Computed values

tetragonal perovskite PbTiO3, Nb replacing Ti (NbTi) by DFT-HSE06 (remark: further charges may be stable) => zero-phonon energy for hole capture at a centre of charge 0 2.52 eV, lattice reorganization energy λ (h⁺ capture, initial q = 0) 0.50 eV, average phonon energy for hole capture in charge state 0 86 meV, lower limit on the Huang–Rhys factor for hole capture by a center of charge 0 5.8, classical barrier height Eb for nonradiative h⁺ capture at q = 0 2.05 eV, PL band maximum ħω_max for radiative capture of a VBM hole in charge state 0 2.02 eV
BaSr2MgSi2O8 in P-3m1, Ba vacancy (VBa) by r2SCAN with HSE06 band edges (remark: further charges may be stable) => ZPL energy for electron capture by the -1 charge state 4.95 eV, dFC (electron capture, initial charge state -1) 1.42 eV, average phonon energy for electron capture in charge state -1 69 meV, Huang–Rhys factor S (lower bound, electron capture, q = -1) 20.6, classical barrier for electron capture by multiphonon emission at a center of charge -1 2.19 eV, luminescence peak if a centre of charge -1 captures an electron radiatively 3.53 eV
Ga2Te3 in Cc, Te on the Ga site (TeGa), site 4a at 0.03 0.25 0.5 by r2SCAN+rVV10 with HSE06 band edges => ZPL energy for electron capture by the 0 charge state 0.93 eV, dFC (electron capture, initial charge state 0) 0.41 eV, average phonon energy for electron capture in charge state 0 15 meV, Huang–Rhys factor S (lower bound, electron capture, q = 0) 27.9, classical barrier for electron capture by multiphonon emission at a center of charge 0 0.16 eV, luminescence peak if a centre of charge 0 captures an electron radiatively 0.52 eV
Zn4SeS3 in R3m, Ni on Zn's site, site 3a at 0 0 0 by r2SCAN with HSE06 band edges => zero-phonon energy for hole capture at a centre of charge -1 2.00 eV, lattice reorganization energy λ (h⁺ capture, initial q = -1) 0.22 eV, average phonon energy for hole capture in charge state -1 28 meV, lower limit on the Huang–Rhys factor for hole capture by a center of charge -1 7.9, classical barrier height Eb for nonradiative h⁺ capture at q = -1 3.59 eV, PL band maximum ħω_max for radiative capture of a VBM hole in charge state -1 1.78 eV
wurtz-stannite Li2CdSiS4, Li vacancy (VLi) by r2SCAN with HSE06 band edges (remark: further charges may be stable) => ZPL energy for electron capture by the 0 charge state 2.78 eV, dFC (electron capture, initial charge state 0) 0.66 eV, average phonon energy for electron capture in charge state 0 40 meV, Huang–Rhys factor S (lower bound, electron capture, q = 0) 16.6, classical barrier for electron capture by multiphonon emission at a center of charge 0 1.72 eV, luminescence peak if a centre of charge 0 captures an electron radiatively 2.12 eV
AgNiSbS3 in P212121, Ni on the Sb site (NiSb) by r2SCAN with HSE06 band edges => zero-phonon energy for hole capture at a centre of charge -1 0.95 eV, lattice reorganization energy λ (h⁺ capture, initial q = -1) 0.14 eV, average phonon energy for hole capture in charge state -1 16 meV, lower limit on the Huang–Rhys factor for hole capture by a center of charge -1 8.8, classical barrier height Eb for nonradiative h⁺ capture at q = -1 1.12 eV, PL band maximum ħω_max for radiative capture of a VBM hole in charge state -1 0.81 eV
LiVO2(TeO3) in P212121, Te on the Li site (Te_Li) by r2SCAN with HSE06 band edges => zero-phonon energy for hole capture at a centre of charge +2 2.15 eV, lattice reorganization energy λ (h⁺ capture, initial q = +2) 0.85 eV, average phonon energy for hole capture in charge state +2 79 meV, lower limit on the Huang–Rhys factor for hole capture by a center of charge +2 10.7, classical barrier height Eb for nonradiative h⁺ capture at q = +2 0.50 eV, PL band maximum ħω_max for radiative capture of a VBM hole in charge state +2 1.30 eV
chalcopyrite CuInTe2, Te vacancy (VTe) by r2SCAN+rVV10 with HSE06 band edges => zero-phonon energy for hole capture at a centre of charge -1 0.81 eV, lattice reorganization energy λ (h⁺ capture, initial q = -1) 0.18 eV, average phonon energy for hole capture in charge state -1 11 meV, lower limit on the Huang–Rhys factor for hole capture by a center of charge -1 16.6, classical barrier height Eb for nonradiative h⁺ capture at q = -1 0.57 eV, PL band maximum ħω_max for radiative capture of a VBM hole in charge state -1 0.63 eV
MgGa2SiAs4 in I-42m, Si vacancy (VSi) by r2SCAN with HSE06 band edges (remark: further charges may be stable) => ZPL energy for electron capture by the +2 charge state 0.90 eV, dFC (electron capture, initial charge state +2) 0.37 eV, average phonon energy for electron capture in charge state +2 14 meV, Huang–Rhys factor S (lower bound, electron capture, q = +2) 27.6, classical barrier for electron capture by multiphonon emission at a center of charge +2 0.18 eV, luminescence peak if a centre of charge +2 captures an electron radiatively 0.52 eV
stibnite Sb2S3 in Pnma, S on Sb's site, site 4c at 0.03 0.25 0.17 by r2SCAN+rVV10 with HSE06 band edges (remark: further charges may be stable) => ZPL energy for electron capture by the +1 charge state 1.18 eV, dFC (electron capture, initial charge state +1) 1.23 eV, average phonon energy for electron capture in charge state +1 11 meV, Huang–Rhys factor S (lower bound, electron capture, q = +1) 113.3, classical barrier for electron capture by multiphonon emission at a center of charge +1 0.00 eV
4H-SiC, Sr replacing C (SrC), site 2a at 0 0 0.19 by DD-RSH-CAM (remark: further charges may be stable) => zero-phonon energy for hole capture at a centre of charge +2 1.69 eV, lattice reorganization energy λ (h⁺ capture, initial q = +2) 0.27 eV, average phonon energy for hole capture in charge state +2 86 meV, lower limit on the Huang–Rhys factor for hole capture by a center of charge +2 3.1, classical barrier height Eb for nonradiative h⁺ capture at q = +2 1.88 eV, PL band maximum ħω_max for radiative capture of a VBM hole in charge state +2 1.42 eV
Cu2MgSiTe3S in Cm, S vacancy by r2SCAN+rVV10 with HSE06 band edges => zero-phonon energy for hole capture at a centre of charge -1 1.28 eV, lattice reorganization energy λ (h⁺ capture, initial q = -1) 0.24 eV, PL band maximum ħω_max for radiative capture of a VBM hole in charge state -1 1.04 eV, emission FWHM at 300 K for hole capture in charge state -1 0.27 eV